Simulation summary

Be2MgHgSe4 (space group I-4), on the lattice of Be2CdHgSe4; r2SCAN; min. optical phonon freq. at Γ (imag. as negative) 55.59 cm-1; mean clamped-ion dielectric constant 6.360; polarization-averaged long-wavelength refractive index 2.522; Δn (n_e − n_o) -0.131
Fe3NiZr8 (space group P422); MACE-MPA-0 (machine-learned potential); atomic volume 18.6 Å³ per atom
AgAlCsF6 (space group C2); PBEsol; min. optical phonon freq. at Γ (imag. as negative) 25.49 cm-1
Ag2CoSn (space group P63/mmc), same cell size and shape as Mg2CoSn; r2SCAN; mean density of states in a window of roughly ±0.2 eV centred on E_F 0.499 states/eV per atom; spin polarization around the Fermi energy -29.66 %; largest local magnetic moment (spin contribution) 1.526 μ_B
AsCs2LiNa3P (space group Pm); r2SCANh; computed band-gap energy 1.18 eV
ScZr3 (space group P-6m2), on the lattice of YZr3; HSE06; computed band-gap energy 0.00 eV
BiCl6In (space group P312); r2SCAN+D3(BJ); electron band mass 0.83 mₑ
Mo3S5Te3Zr (space group P3m1); rVV10; E_f -0.72 eV/atom
In2NiPd (space group Fm-3m); PET-OMat-S (machine-learned potential); atomic volume 16.9 Å³ per atom
N4RuTa3 (space group P-6m2); r2SCAN-L; atomic volume 10.9 Å³ per atom
Hf3MoSi2 (space group Cmmm); HSE06; mean density of states in a window of roughly ±0.2 eV centred on E_F 0.553 states/eV per atom
AuCuPd2Sc2 (space group Amm2); r2SCAN; D_calc 9.284 g/cm3; mean nearest-neighbour distance 2.762 Å; cell length a 4.818 Å; b-axis lattice constant 4.844 Å; c 8.633 Å; average distance from the Cu site to its 10 nearest neighbors 2.825 Å